r2SCAN, harmonic gives Y6AlSi2 [P-62m] a lowest optical phonon at Γ (negative if imaginary) by r2SCAN of 85 cm⁻¹, a highest phonon at Γ without the LO shift by r2SCAN of 294 cm⁻¹, a lowest phonon among the waves that double the cell (negative if imaginary) by r2SCAN of 61 cm⁻¹, a most imaginary phonon (negative, or 0 if there is none) by r2SCAN of 0 cm⁻¹, a top of the phonon spectrum by r2SCAN of 304 cm⁻¹ and a mean phonon frequency by r2SCAN of 154 cm⁻¹.
r2SCAN, harmonic predicts that Rb2WO4 [C2/m] has a lowest optical phonon at Γ (negative if imaginary) by r2SCAN of 38 cm⁻¹, a highest phonon at Γ without the LO shift by r2SCAN of 938 cm⁻¹, a lowest phonon among the waves that double the cell (negative if imaginary) by r2SCAN of 15 cm⁻¹, a most imaginary phonon (negative, or 0 if there is none) by r2SCAN of 0 cm⁻¹, a top of the phonon spectrum by r2SCAN of 939 cm⁻¹ and a mean phonon frequency by r2SCAN of 291 cm⁻¹.
r2SCAN, harmonic gives WCo2B4 [#71] a lowest optical phonon at Γ (negative if imaginary) by r2SCAN of 152 cm⁻¹, a highest phonon at Γ without the LO shift by r2SCAN of 833 cm⁻¹, a lowest phonon among the waves that double the cell (negative if imaginary) by r2SCAN of 87 cm⁻¹, a most imaginary phonon (negative, or 0 if there is none) by r2SCAN of 0 cm⁻¹, a top of the phonon spectrum by r2SCAN of 840 cm⁻¹ and a mean phonon frequency by r2SCAN of 440 cm⁻¹.
harmonic phonons (r2SCAN, with PBEsol's Born charges) gives LiGdTe2 [#156] a lowest optical phonon at Γ (negative if imaginary) by r2SCAN of 77 cm⁻¹, a highest phonon at Γ without the LO shift by r2SCAN of 317 cm⁻¹, a lowest phonon among the waves that double the cell (negative if imaginary) by r2SCAN of 11 cm⁻¹, a most imaginary phonon (negative, or 0 if there is none) by r2SCAN of 0 cm⁻¹, a top of the phonon spectrum by r2SCAN of 362 cm⁻¹ and a mean phonon frequency by r2SCAN of 133 cm⁻¹.
r2SCAN, harmonic gives rock-salt promethium nitride a lowest optical phonon at Γ (negative if imaginary) by r2SCAN of -93 cm⁻¹, a highest phonon at Γ without the LO shift by r2SCAN of -93 cm⁻¹, a lowest phonon among the waves that double the cell (negative if imaginary) by r2SCAN of 95 cm⁻¹, a most imaginary phonon (negative, or 0 if there is none) by r2SCAN of -93 cm⁻¹ and a top of the phonon spectrum by r2SCAN of 551 cm⁻¹.
r2SCAN+rVV10, harmonic predicts that Sr4BiNTe [#107] has a lowest optical phonon at Γ (negative if imaginary) by r2SCAN of 60 cm⁻¹, a highest phonon at Γ without the LO shift by r2SCAN of 317 cm⁻¹, a lowest phonon among the waves that double the cell (negative if imaginary) by r2SCAN of 26 cm⁻¹, a most imaginary phonon (negative, or 0 if there is none) by r2SCAN of 0 cm⁻¹, a top of the phonon spectrum by r2SCAN of 437 cm⁻¹ and a mean phonon frequency by r2SCAN of 133 cm⁻¹.
r2SCAN, harmonic predicts that rock-salt titanium nitride has a lowest optical phonon at Γ (negative if imaginary) by r2SCAN of 522 cm⁻¹, a highest phonon at Γ without the LO shift by r2SCAN of 522 cm⁻¹, a lowest phonon among the waves that double the cell (negative if imaginary) by r2SCAN of 187 cm⁻¹, a most imaginary phonon (negative, or 0 if there is none) by r2SCAN of 0 cm⁻¹, a top of the phonon spectrum by r2SCAN of 601 cm⁻¹ and a mean phonon frequency by r2SCAN of 393 cm⁻¹.
r2SCAN, harmonic gives AcAgOS [P4/nmm] (element: Ag) a lowest optical phonon at Γ (negative if imaginary) by r2SCAN of 37 cm⁻¹, a highest phonon at Γ without the LO shift by r2SCAN of 449 cm⁻¹, a lowest phonon among the waves that double the cell (negative if imaginary) by r2SCAN of 28 cm⁻¹, a most imaginary phonon (negative, or 0 if there is none) by r2SCAN of 0 cm⁻¹, a top of the phonon spectrum by r2SCAN of 523 cm⁻¹ and a mean phonon frequency by r2SCAN of 183 cm⁻¹.
r2SCAN, harmonic predicts that RbNbTeO6 [Imma] has a lowest optical phonon at Γ (negative if imaginary) by r2SCAN of -92 cm⁻¹, a highest phonon at Γ without the LO shift by r2SCAN of 905 cm⁻¹, a lowest phonon among the waves that double the cell (negative if imaginary) by r2SCAN of -83 cm⁻¹, a most imaginary phonon (negative, or 0 if there is none) by r2SCAN of -92 cm⁻¹ and a top of the phonon spectrum by r2SCAN of 917 cm⁻¹.
r2SCAN+rVV10, harmonic gives NaSn4Se5 [#87] a lowest optical phonon at Γ (negative if imaginary) by r2SCAN of 48 cm⁻¹, a highest phonon at Γ without the LO shift by r2SCAN of 192 cm⁻¹, a lowest phonon among the waves that double the cell (negative if imaginary) by r2SCAN of 33 cm⁻¹, a most imaginary phonon (negative, or 0 if there is none) by r2SCAN of 0 cm⁻¹, a top of the phonon spectrum by r2SCAN of 192 cm⁻¹ and a mean phonon frequency by r2SCAN of 98 cm⁻¹.
r2SCAN, harmonic predicts that Hf2WSi2 [#127] (element: Hf) has a lowest optical phonon at Γ (negative if imaginary) by r2SCAN of 65 cm⁻¹, a highest phonon at Γ without the LO shift by r2SCAN of 467 cm⁻¹, a lowest phonon among the waves that double the cell (negative if imaginary) by r2SCAN of 69 cm⁻¹, a most imaginary phonon (negative, or 0 if there is none) by r2SCAN of 0 cm⁻¹, a top of the phonon spectrum by r2SCAN of 469 cm⁻¹ and a mean phonon frequency by r2SCAN of 228 cm⁻¹.
harmonic phonons (r2SCAN, with PBEsol+U's Born charges) predicts that CoTa2O6 (cobalt tantalate) [#136] has a lowest optical phonon at Γ (negative if imaginary) by r2SCAN of 34 cm⁻¹, a highest phonon at Γ without the LO shift by r2SCAN of 882 cm⁻¹, a lowest phonon among the waves that double the cell (negative if imaginary) by r2SCAN of 30 cm⁻¹, a most imaginary phonon (negative, or 0 if there is none) by r2SCAN of 0 cm⁻¹, a top of the phonon spectrum by r2SCAN of 882 cm⁻¹ and a mean phonon frequency by r2SCAN of 359 cm⁻¹.
r2SCAN, harmonic gives Sr2Au2Sn [#127] a lowest optical phonon at Γ (negative if imaginary) by r2SCAN of -12 cm⁻¹, a highest phonon at Γ without the LO shift by r2SCAN of 152 cm⁻¹, a lowest phonon among the waves that double the cell (negative if imaginary) by r2SCAN of -23 cm⁻¹, a most imaginary phonon (negative, or 0 if there is none) by r2SCAN of -23 cm⁻¹ and a top of the phonon spectrum by r2SCAN of 152 cm⁻¹.
r2SCAN, harmonic predicts that LaNi2Al3 [#191] (element: Ni) has a lowest optical phonon at Γ (negative if imaginary) by r2SCAN of 113 cm⁻¹, a highest phonon at Γ without the LO shift by r2SCAN of 424 cm⁻¹, a lowest phonon among the waves that double the cell (negative if imaginary) by r2SCAN of 71 cm⁻¹, a most imaginary phonon (negative, or 0 if there is none) by r2SCAN of 0 cm⁻¹, a top of the phonon spectrum by r2SCAN of 432 cm⁻¹ and a mean phonon frequency by r2SCAN of 194 cm⁻¹.
r2SCAN, harmonic gives Ca3Ga2N4 [#142] a lowest optical phonon at Γ (negative if imaginary) by r2SCAN of 28 cm⁻¹, a highest phonon at Γ without the LO shift by r2SCAN of 696 cm⁻¹, a lowest phonon among the waves that double the cell (negative if imaginary) by r2SCAN of 11 cm⁻¹, a most imaginary phonon (negative, or 0 if there is none) by r2SCAN of 0 cm⁻¹, a top of the phonon spectrum by r2SCAN of 696 cm⁻¹ and a mean phonon frequency by r2SCAN of 322 cm⁻¹.
r2SCAN, harmonic predicts that Be2TeSe [#122] has a lowest optical phonon at Γ (negative if imaginary) by r2SCAN of 117 cm⁻¹, a highest phonon at Γ without the LO shift by r2SCAN of 568 cm⁻¹, a lowest phonon among the waves that double the cell (negative if imaginary) by r2SCAN of 82 cm⁻¹, a most imaginary phonon (negative, or 0 if there is none) by r2SCAN of 0 cm⁻¹, a top of the phonon spectrum by r2SCAN of 568 cm⁻¹ and a mean phonon frequency by r2SCAN of 300 cm⁻¹.